| Formula | System | Method | Remark | Result |
|---|---|---|---|---|
| P-doped SnO2 (P42/mnm, 2.08% of Sn sites substituted, 5.7×10²⁰ cm⁻³) | periodic array of neutral dopants, at the undoped r2SCAN lattice, site symmetry mmm | DFT (r2SCAN) | not checked against measurements | mean NN distance d_NN of P 1.781 Å; shortest P nearest-neighbor distance 1.765 Å; largest first-shell P–neighbor separation 1.813 Å; off-site displacement of the phosphorus atom 0.00 Å; mean nearest-neighbour distance at the substitution site in the pristine host 2.064 Å |
| CdTe (F-43m) with P replacing 1.56% of the Te atoms (2.3×10²⁰ cm⁻³) | periodic array of neutral dopants, at the undoped r2SCAN+rVV10 lattice, site symmetry -43m | DFT (r2SCAN) | not checked against measurements | mean NN distance d_NN of P 2.501 Å; off-site displacement of the phosphorus atom 0.00 Å; mean nearest-neighbour distance at the substitution site in the pristine host 2.822 Å |
| P-doped ZnO (P63mc, 2.78% of Zn sites substituted, 1.2×10²¹ cm⁻³) | periodic array of neutral dopants, at the undoped r2SCAN lattice, site symmetry m | DFT (r2SCAN) | not checked against measurements; another form is close in energy, and other methods may prefer it | mean NN distance d_NN of P 1.987 Å; shortest P nearest-neighbor distance 1.651 Å; largest first-shell P–neighbor separation 2.984 Å; off-site displacement of the phosphorus atom 0.09 Å; mean nearest-neighbour distance at the substitution site in the pristine host 1.973 Å; average relative change in lattice parameter for an unconstrained cell 0.194 % |